DFT results

Calculations on CdZnHg2Se3Te (Cm) with PBEsol yield a mass density of 6.894 g/cm^3, an average nearest-neighbor distance of 2.553 Å, an a-axis lattice constant of 8.665 Å, a b-axis length of 8.597 Å, a lattice parameter c of 6.102 Å and a lattice parameter β (conventional cell) of 90.44 degrees.
Calculations on trigonal BaMgIn₃Ga (No. 156) with r²SCAN yield a mass density of 5.739 g/cm^3, an average nearest-neighbor distance of 3.065 Å, an a-axis lattice constant of 4.972 Å, a lattice parameter c of 7.783 Å, an average distance between Ga and its 7 nearest neighbours of 3.026 Å and an average distance between In and its 7 nearest neighbours of 3.073 Å.
Calculations on Sn6Te5 (C2/m) with r²SCAN yield a mass density of 6.339 g/cm^3, an average nearest-neighbor distance of 3.097 Å, an a-axis lattice constant of 7.348 Å, a b-axis length of 13.72 Å, a lattice parameter c of 7.593 Å and a lattice parameter β (conventional cell) of 112.4 degrees.
With r²SCAN, we obtain for tetragonal Hf₉Ti₃Ga₄N₂ (No. 107) a mass density of 10.98 g/cm^3, an average nearest-neighbor distance of 2.492 Å, an a-axis lattice constant of 6.184 Å, a lattice parameter c of 16.27 Å, a mean nearest-neighbour (NN) separation for titanium of 2.116 Å and a mean nearest-neighbour (NN) separation for hafnium of 2.489 Å.
Calculations on orthorhombic Hf₄Zr₂FeAs₂ (No. 38) with r²SCAN yield a mass density of 10.78 g/cm^3, an average nearest-neighbor distance of 2.719 Å, an a-axis lattice constant of 3.499 Å, a b-axis length of 12.95 Å, a lattice parameter c of 7.493 Å and an average distance between Zr and its 2 nearest neighbours of 2.555 Å.
With r²SCAN, we obtain for monoclinic Fe₃Pt₅Co₂ (No. 10) a mass density of 15.23 g/cm^3, an average nearest-neighbor distance of 2.647 Å, an a-axis lattice constant of 6.061 Å, a b-axis length of 3.714 Å, a lattice parameter c of 6.107 Å and a lattice parameter β (conventional cell) of 90.37 degrees.
Calculations on orthorhombic ZrTi₃Ta₄Ge₄ (No. 38) with r²SCAN yield a mass density of 9.880 g/cm^3, an average nearest-neighbor distance of 2.678 Å, an a-axis lattice constant of 5.398 Å, a b-axis length of 5.398 Å, a lattice parameter c of 14.41 Å and an average distance between Ti and its 5 nearest neighbours of 2.728 Å.
Calculations on monoclinic Ag₂Al (No. 10) with PBEsol yield a mass density of 8.347 g/cm^3, an average nearest-neighbor distance of 2.764 Å and an average distance between Al and its 12 nearest neighbours of 2.838 Å. Experiment gives Ag2Al (Mg type (hP2), P63/mmc) a density of 8.12 g/cm³.
With PBEsol, we obtain for monoclinic Co₆Pd₂Ni (No. 12) a mass density of 10.10 g/cm^3, an average nearest-neighbor distance of 2.431 Å, an a-axis lattice constant of 10.69 Å, a b-axis length of 3.567 Å, a lattice parameter c of 5.668 Å and a lattice parameter β (conventional cell) of 108.0 degrees.
With r²SCAN, we obtain for RaIrPtSe5O (P1) a mass density of 7.315 g/cm^3, an average nearest-neighbor distance of 2.325 Å, an a-axis lattice constant of 5.879 Å, a b-axis length of 5.902 Å, a lattice parameter c of 7.277 Å and an average distance between O and its 2 nearest neighbours of 2.028 Å.
Calculations on orthorhombic Ba₃Zn₁₁ (No. 71) with PBEsol yield a mass density of 6.448 g/cm^3, an average nearest-neighbor distance of 2.759 Å, an a-axis lattice constant of 4.543 Å, a b-axis length of 9.378 Å, a lattice parameter c of 13.67 Å and an average distance between Ba and its 17 nearest neighbours of 3.420 Å.
Calculations on orthorhombic Cs₂AgAuCl₄F₂ (No. 69) with HSE06 yield a mass density of 4.257 g/cm^3, an average nearest-neighbor distance of 2.479 Å, an a-axis lattice constant of 9.683 Å, a b-axis length of 10.57 Å and a lattice parameter c of 11.44 Å.
Calculations on TaMoAs4 (P2/m) with r²SCAN yield a mass density of 9.106 g/cm^3, an average nearest-neighbor distance of 2.576 Å, an a-axis lattice constant of 7.762 Å, a b-axis length of 3.378 Å, a lattice parameter c of 8.638 Å and a lattice parameter β (conventional cell) of 111.8 degrees.
Calculations on monoclinic Cu₃Au₂Sn (No. 5) with r²SCAN yield a mass density of 12.67 g/cm^3, an average nearest-neighbor distance of 2.645 Å, a b-axis length of 4.649 Å, a lattice parameter c of 5.310 Å, a lattice parameter β (conventional cell) of 123.2 degrees and an average distance between Au and its 12 nearest neighbours of 2.821 Å.
Calculations on monoclinic AlGaSb₂O₈ (No. 8) with HSE06 yield a mass density of 5.360 g/cm^3, an average nearest-neighbor distance of 1.879 Å, an a-axis lattice constant of 12.30 Å, a b-axis length of 3.849 Å, a lattice parameter c of 6.414 Å and a lattice parameter β (conventional cell) of 107.2 degrees.
With PBEsol, we obtain for orthorhombic MnNiZn₃Cd₃ (No. 38) a mass density of 8.748 g/cm^3, an average nearest-neighbor distance of 2.710 Å, an a-axis lattice constant of 3.927 Å, a b-axis length of 8.006 Å, a lattice parameter c of 7.811 Å and an average distance between Zn and its 12 nearest neighbours of 2.782 Å.